SnGe$_{4}$ (space group R3m) (P = 6 GPa) was studied in SOGGA (remark: doubtful: the average over energy may be far from the value at the Fermi level itself, and can even change the other way), where its DOS near E$_{F}$ (about ±0.2 eV) equals 0.070 states/eV per atom.

Within r2SCAN+SOC, In$_{4}$NAs$_{2}$P (space group R3m) is found to have a DOS near E$_{F}$ (about ±0.2 eV) of 0.082 states/eV per atom.

Within LDA, Ti4Zr (space group I4/m) is found to have a DOS near E$_{F}$ (about ±0.2 eV) of 1.563 states/eV per atom.

Mn2FeGa (space group F-43m) (-3% biaxial strain in the (001) plane, other dimensions held) was studied in HSE12, where its DOS near E$_{F}$ (about ±0.2 eV) equals 0.302 states/eV per atom, its spin polarisation of the electronic states near the Fermi level equals -35.91 % and its maximum atom-resolved spin moment equals 4.368 μB.

Within BLYP, GaCu$_{2}$Mn (space group P4/mmm) (remark: not the ground state) is found to have a DOS near E$_{F}$ (about ±0.2 eV) of 0.688 states/eV per atom, an average band velocity magnitude at E$_{F}$ of 3.262 10⁵ m/s, a spin polarisation of the electronic states near the Fermi level of -47.41 % and a maximum atom-resolved spin moment of 2.771 μB.

Within r2SCAN-L, BaPdSb (space group P-6m2) (on the lattice of BaPdAs) is found to have a DOS near E$_{F}$ (about ±0.2 eV) of 0.594 states/eV per atom and an average band velocity magnitude at E$_{F}$ of 4.761 10⁵ m/s.

Within HSE06, CdAuNi$_{2}$ (space group P4/mmm) (under uniaxial strain of +0.5% in the [100] direction) is found to have a DOS near E$_{F}$ (about ±0.2 eV) of 0.346 states/eV per atom, an average band velocity magnitude at E$_{F}$ of 6.808 10⁵ m/s, an E(ε) − E(0) of 0.099 meV/atom and a uniaxial stress (tension positive) of 0.407 GPa.

Within WC, AuPtNb$_{2}$ (space group I4/mmm) is found to have a DOS near E$_{F}$ (about ±0.2 eV) of 0.711 states/eV per atom and an average band velocity magnitude at E$_{F}$ of 5.370 10⁵ m/s.